Q: What does r2SCAN meta-GGA give for Nd2Ti2O5Se2 (I4/mmm, No. 139)?
A: The density is 5.67 g/cm³ and the energy above competing phases is 10 meV/atom.

Task: estimate the r2SCAN meta-GGA result for NaGaTi2O2 (P-6m2).
Answer: density 4.89 g/cm³, cohesive energy 5.09 eV/atom and states at Fermi level 0.41 per eV per atom

Task: estimate the r2SCAN meta-GGA result for ScZr2N (P6_3/mmc, No. 194).
Answer: density 5.43 g/cm³, cohesive energy 6.01 eV/atom and states at Fermi level 0.958 per eV per atom

Q: What does r2SCAN meta-GGA give for tetragonal Lu2Ge2O7?
A: The density is 7.29 g/cm³, the energy above competing phases is 18 meV/atom and the cohesive energy is 6.12 eV/atom.